DFT results

atomic oxygen on an amorphous SiO2 surface with 4.1 OH groups per nm² (adsorbate loading of 0.69 per nm²) was studied in r2SCAN+rVV10 (remark: distant slab atoms move, so it may depend on the cell's size; one small patch, and a learned potential made the glass; the surface is metastable, as it has a lower form; a bond of the surface opens), where its shortest O-Si bond length between adsorbate and surface equals 1.68 Å and its shortest bond from adsorbed O to substrate O equals 1.47 Å.
CH3O adsorbed on Si-terminated ZrSi2(021) (axes c < a < b) was studied in rev-vdW-DF2, where its minimum adsorbate–surface O–Si distance equals 1.75 Å, its minimum adsorbate–surface O–Zr distance equals 2.25 Å, its C–H bond length in the adsorbate equals 1.10 Å and its C–O bond length in the adsorbate equals 1.44 Å.
the O adatom on Co/Si-terminated CoSi(100) at an initial Si adatom coverage of 15.4 nm⁻² (surface cell area 1.17 nm²) was studied in rev-vdW-DF2, where its minimum adsorbate–surface O–Si distance equals 1.70 Å.
Within rev-vdW-DF2, OH on (010)-oriented NiSi with a mixed Ni/Si terminating layer (crystal axes chosen so that b < a < c) is found to have a minimum adsorbate–surface O–Si distance of 1.66 Å and an O–H bond length in the adsorbate of 0.97 Å.
Within r2SCAN+rVV10, O* on β-Si3N4(0001) covered with 6.0 OH and 6.0 NH per nm² (adsorbate loading of 0.67 per nm²) (remark: the surface is metastable, as it has a lower form; a bond of the surface opens) is found to have a shortest O-Si bond length between adsorbate and surface of 1.66 Å, a shortest O-N bond length between adsorbate and surface of 1.44 Å and a shortest donor-H-to-acceptor distance in O-H···O hydrogen bonds from the surface of 1.85 Å.
Within rev-vdW-DF2, SiH3OCH3 on Si-terminated TaSi2(10-12) is found to have a minimum adsorbate–surface O–Si distance of 1.81 Å, a minimum adsorbate–surface Si–Ta distance of 2.60 Å, a d_min(Si_ads-Si_surf) of 2.80 Å, a minimum adsorbate–surface H–Ta distance of 1.89 Å, a C–H bond length in the adsorbate of 1.10 Å and a C–O bond length in the adsorbate of 1.45 Å.
Within rev-vdW-DF2, EtCOOH adsorbed on bare CoSi2(111), ending in a Si-Co-Si trilayer (molecular adsorbate, areal density 0.91 nm⁻²) (remark: at best metastable, as a reacted form is lower in r2SCAN+rVV10) is found to have a shortest O-Si bond length between adsorbate and surface of 1.84 Å.
SiI2OC(CH3)(CHC(CH3)(O)) on an IrSi(011) surface with an outermost Si layer (Miller indices for b < a < c) was studied in rev-vdW-DF2, where its minimum adsorbate–surface O–Si distance equals 1.71 Å, its minimum adsorbate–surface C–Si distance equals 1.98 Å, its minimum adsorbate–surface Si–Ir distance equals 2.29 Å, its minimum adsorbate–surface I–Si distance equals 2.69 Å, its longest C-C bond length in the adsorbate equals 1.52 Å and its maximum C–O bond distance in the adsorbate equals 1.46 Å.
CH3O on Ru/Si-terminated RuSi(110) (CsCl prototype) was studied in rev-vdW-DF2, where its minimum adsorbate–surface O–Si distance equals 1.67 Å, its C–H bond length in the adsorbate equals 1.10 Å and its C–O bond length in the adsorbate equals 1.43 Å.
OH adsorbed on Si0.5Ge0.5(100)-(2×1), with one H on each dimer atom (coverage 0.82 per nm², intact) was studied in r2SCAN+rVV10 (remark: one random arrangement of the alloy; a bond of the surface opens), where its shortest O-Si bond length between adsorbate and surface equals 1.65 Å and its largest adsorption-induced change in O-H bond length equals -0.010 Å.
butanal adsorbed on amorphous Si2N2O with 1.7 NH2, 3.4 OH and 3.4 NH per nm² (coverage 0.85 per nm², intact) was studied in r2SCAN+rVV10 (remark: one small patch, and a learned potential made the glass; the surface is metastable, as it has a lower form), where its shortest O-Si bond length between adsorbate and surface equals 1.70 Å, its shortest C-N bond length between adsorbate and surface equals 1.47 Å, its shortest donor-H-to-acceptor distance in O-H···O hydrogen bonds from the surface equals 1.94 Å, its largest adsorption-induced change in C-O bond length equals 0.219 Å, its largest adsorption-induced change in C-H bond length equals -0.018 Å and its maximum adsorption-induced C–C bond length change equals 0.013 Å.
Within rev-vdW-DF2, Si/Ti-terminated Ti5Si3(0001) with adsorbed O2 (remark: the program warned about an electronic state; some starts fell apart, so it may be short-lived) is found to have a minimum adsorbate–surface O–Si distance of 1.76 Å, a minimum adsorbate–surface O–Ti distance of 1.84 Å and an O–O bond length in the adsorbate of 1.45 Å.